Q: What does r²SCAN+rVV10 give for a neutral V_{Mn} center in MnCl₄ (manganese chloride) (space group C2/c) (supercell size: 30 atoms)?
A: The net magnetic moment of the simulation cell (spin only) is 15 Bohr magnetons and the highest spin magnetic moment among all atomic sites is 2.865 Bohr magnetons.

Q: What does DFT (LDA) give for an Au_{Si} center (site 2 of 2) in two-layer pseudowollastonite (CaSiO₃) (1 out of 6)?
A: The net magnetic moment of the simulation cell (spin only) is 1 Bohr magnetons and the highest spin magnetic moment among all atomic sites is 0.327 Bohr magnetons.